Formula; System; Functional; Remark; Result
amorphous Si3N4 with 4.3 NH2 and 4.3 NH per nm²; reaction NH2* + phenol → OPh* + NH3, 1.16 nm² cell, gas at 10 Pa; transition-state theory on HSE06-D3(BJ)//r2SCAN+rVV10; "r2SCAN+rVV10 missed its lab check on sticking probabilities; its edge-sharing tetrahedra may be unusually reactive; one patch of a glass that a learned potential made; the slab has a lower form; with estimated vibrations"; "Arrhenius activation energy of the surface reaction starting from the adsorbed state at 250 °C 1.25 eV; log10[k(250 °C)/s⁻¹] for the adsorbed precursor state reacting 0.3; lg(k_rev/s⁻¹), T = 250 °C -0.5; log10 of the reaction probability at 250 °C -7.0"
a-Al2O3 with a surface OH coverage of 7.2 per nm²; reaction O-H* + Hf(MeCp)2Me2 → O-Hf(MeCp)2Me* + CH4 (Hf(MeCp)2Me2 = dimethylbis(methylcyclopentadienyl)hafnium), surface cell area 2.22 nm², p = 10 Pa; transition-state theory on ωB97M-V//r2SCAN+rVV10; "r2SCAN+rVV10 missed its lab check on sticking probabilities; includes a surface proton's move; one patch of a glass that a learned potential made; the slab has a lower form"; "Arrhenius activation energy of the surface reaction starting from the adsorbed state at 250 °C 0.35 eV; log10[k(250 °C)/s⁻¹] for the adsorbed precursor state reacting 7.7"